We ran r2SCAN meta-GGA on rhombohedral Ca2Pb3O8 [R-3m] and found that its electronic contribution to the dielectric constant from r2SCAN is 4.22.

When tetragonal cuprous azide [I4_1/amd] is calculated with r2SCAN meta-GGA, the electronic contribution to the dielectric constant from r2SCAN is 6.74.

When CuBe2GaS4 [I-4] is calculated with r2SCAN meta-GGA, the electronic contribution to the dielectric constant from r2SCAN is 5.94.

When monoclinic AgCdAlTe3 [Cm] is calculated with r2SCAN meta-GGA, the electronic contribution to the dielectric constant from r2SCAN is 7.70.

We ran r2SCAN meta-GGA on β-NaFeO2-type zinc germanium dinitride and found that its electronic contribution to the dielectric constant from r2SCAN is 5.49.

We ran r2SCAN meta-GGA on α-rubidium azide [I4/mcm] and found that its electronic contribution to the dielectric constant from r2SCAN is 2.51.

We ran r2SCAN meta-GGA on α-NaFeO2-type SrHfN2 [R-3m] and found that its electronic contribution to the dielectric constant from r2SCAN is 8.62.

When hexagonal RbScO2 [P6_3/mmc] is calculated with r2SCAN meta-GGA, the electronic contribution to the dielectric constant from r2SCAN is 3.77.